DFT results

Ba4Mn3NiAs4N2 (P1) / DFT (r2SCAN) (remark: doubtful) / mean distance from Mn to its nearest neighbour: 1.899 Å